At the HSE level, AgB2CuS4 (I-4) (+2.4% (100) biaxial strain) shows a lowest q = 0 optical phonon frequency ν_opt (minus sign if imaginary) of 65.43 cm⁻¹.
According to r2SCAN+rVV10, lead tin sulfide (Pb3SnS4) (Amm2) (+1.6% (001) biaxial strain) has a lowest q = 0 optical phonon frequency ν_opt (minus sign if imaginary) of -74.06 cm⁻¹.